Simulation summary

crystal; space group; system; theory; electron work function [eV]
(001) In4Pd surface; P4/nbm; 11.6 Å film; LDA; 4.0